Calculated properties

ordered Sn0.5Si0.5O2 (space group P312, #149), P312-ordered, unlike-pair fraction 12%; DFT (r2SCAN); energy relative to the ordered P63 structure: 14.50 meV atom⁻¹